Calculated properties

DFT (r2SCAN) predicts that a Zn atom (bonded to 3 O and 1 H; to 5 O without the defect; 1.77 Å from the defect) at an O vacancy holding one H (charge -1; as H on metal; the missing O was bonded to 1 In, 1 Ga and 2 Zn; nearest metals Zn at 1.9 Å, Zn at 2.1 Å, In at 2.7 Å, Ga at 2.7 Å and Zn at 3.1 Å) in amorphous InGaZnO4 (remark: not checked against measurements; a learned potential made the glass; metals trap two of the electrons, and in HSE06 such forms are almost never as stable as charge +1; without the cell's charged background, about 0.2 eV higher per unit of positive charge; with the core hole its sign may differ) has an initial-state ΔBE(Zn 1s) vs. the Zn mean in the defect-free film of 0.32 eV and an initial-state Zn 1s core-level binding energy shift relative to the same atom in the defect-free structure of 0.25 eV.